| formula | space group | case | functional | ZPL energy for electron capture by the +1 charge state [eV] | reorganization energy for electron capture by the q = +1 defect [eV] | mean energy of the phonons coupled to electron capture by a center of charge +1 [meV] | lower limit of the Huang-Rhys parameter for electron capture at q = +1 | configuration-coordinate crossing-point barrier for electron capture by the +1 charge state [eV] |
|---|---|---|---|---|---|---|---|---|
| Cd4TeSe3 | P-43m | Te on Cd's site | DD-RSH-CAM | 0.97 | 0.57 | 17 | 34.0 | 0.07 |